| Compound | Symmetry | Case | Method | Surface energy of the lowest termination of (131) [J/m²] | Work function of the lowest termination of (131) [eV] |
|---|---|---|---|---|---|
| orthorhombic Mn3Al2Ge | Cmmm, orthorhombic | face: (1 3 1) | DFT (r2SCAN) | 0.99 | 4.28 |